Computed values

Sc2NiGe [P2_1/m] was studied in r²SCAN, where its principal component of the electric field gradient at the nickel site equals 6.33 ×10²¹ V/m², its asymmetry parameter η of the Ni EFG tensor equals 0.17, its magnitude of the Ni quadrupole coupling constant equals 24.8 MHz, its max. NQR freq. (Ni) equals 12.5 MHz, its principal component of the electric field gradient at the germanium site equals 5.46 ×10²¹ V/m² and its asymmetry parameter η of the Ge EFG tensor equals 0.41.

Within r²SCAN+U, BaYZn3CoO7 [Cmc2_1] is found to have a principal component of the electric field gradient at the cobalt site of 17.9 ×10²¹ V/m², an asymmetry parameter η of the Co EFG tensor of 0.14, a magnitude of the Co quadrupole coupling constant of 182 MHz and a max. NQR freq. (Co) of 39.0 MHz.

Hg3ZnSe4 [I-42m] was studied in r²SCAN+rVV10, where its principal component of the electric field gradient at the zinc site equals 0.00 ×10²¹ V/m², its principal component of the electric field gradient at the selenium site equals -2.85 ×10²¹ V/m² and its asymmetry parameter η of the Se EFG tensor equals 0.26.

KTlSnBr6 [P-31c] was studied in r²SCAN+rVV10, where its principal component of the electric field gradient at the potassium site equals 1.06 ×10²¹ V/m², its asymmetry parameter η of the K EFG tensor equals 0.00, its magnitude of the K quadrupole coupling constant equals 1.54 MHz, its max. NQR freq. (K) equals 0.771 MHz, its principal component of the electric field gradient at the thallium site equals 4.03 ×10²¹ V/m² and its asymmetry parameter η of the Tl EFG tensor equals 0.00.

Cs2CaIBr3 [Immm] was studied in r²SCAN+rVV10, where its principal component of the electric field gradient at the cesium site equals -3.42 ×10²¹ V/m², its asymmetry parameter η of the Cs EFG tensor equals 0.21, its magnitude of the Cs quadrupole coupling constant equals 0.284 MHz, its max. NQR freq. (Cs) equals 0.061 MHz, its principal component of the electric field gradient at the calcium site equals 1.01 ×10²¹ V/m² and its asymmetry parameter η of the Ca EFG tensor equals 0.69.

Within r²SCAN, Li3Pt2P [I4_1/amd] is found to have a principal component of the electric field gradient at the phosphorus site of 2.06 ×10²¹ V/m² and an asymmetry parameter η of the P EFG tensor of 0.00.

Within r²SCAN, CeNi [Cmcm] is found to have a principal component of the electric field gradient at the nickel site of 5.27 ×10²¹ V/m², an asymmetry parameter η of the Ni EFG tensor of 0.62, a magnitude of the Ni quadrupole coupling constant of 20.6 MHz and a max. NQR freq. (Ni) of 11.0 MHz.

La2FeZnC [P4/mmm] was studied in r²SCAN, where its principal component of the electric field gradient at the zinc site equals -0.94 ×10²¹ V/m², its asymmetry parameter η of the Zn EFG tensor equals 0.00, its magnitude of the Zn quadrupole coupling constant equals 2.77 MHz, its max. NQR freq. (Zn) equals 0.831 MHz, its principal component of the electric field gradient at the carbon site equals -2.45 ×10²¹ V/m² and its asymmetry parameter η of the C EFG tensor equals 0.00.

Within r²SCAN, Hf4SnAsN2 [P-6m2] is found to have a principal component of the electric field gradient at the nitrogen site of -0.40 ×10²¹ V/m², an asymmetry parameter η of the N EFG tensor of 0.00, a magnitude of the N quadrupole coupling constant of 0.198 MHz and a max. NQR freq. (N) of 0.149 MHz.

C10H10N2O8S2Zn [P-1] was studied in r²SCAN+rVV10, where its principal component of the electric field gradient at the zinc site equals -3.15 ×10²¹ V/m², its asymmetry parameter η of the Zn EFG tensor equals 0.46, its magnitude of the Zn quadrupole coupling constant equals 9.29 MHz and its max. NQR freq. (Zn) equals 2.68 MHz.

Li2Mn5O10 [P-1] was studied in r²SCAN+U, where its principal component of the electric field gradient at the lithium site equals -0.042 ×10²¹ V/m², its asymmetry parameter η of the Li EFG tensor equals 0.80, its magnitude of the Li quadrupole coupling constant equals 0.040 MHz and its max. NQR freq. (Li) equals 0.022 MHz.

Y2AlSi2 [Immm] was studied in r²SCAN, where its principal component of the electric field gradient at the silicon site equals 3.39 ×10²¹ V/m² and its asymmetry parameter η of the Si EFG tensor equals 0.83.